## the reaction Ti(C6H6)2* → Ti(cyclo[CCHCHCHCHCH])(C6H6)* + H* on Al-terminated γ-TiAl(110)
rev-vdW-DF2 results
remark: the barrier may be too low, as DFT didn't follow the whole path
C–H distance in the transition state, breaking bond: 1.53 angstrom
abs(ν_imag) at the TS, rigid slab: 866 cm-1
net Bader charge of the adsorbate at the transition state: -0.49 e
zero-point vibrational energy correction to the forward reaction barrier: -0.15 eV

## decomposition SiH4* → SiH3* + H* over Si-terminated PtSi(011), indexed with b < a < c
rev-vdW-DF2 results
remark: this method missed its lab check
activation energy (Ea) relative to the adsorbed reactant state: 0.40 eV
TS energy vs. gas-phase reactant: 0.18 eV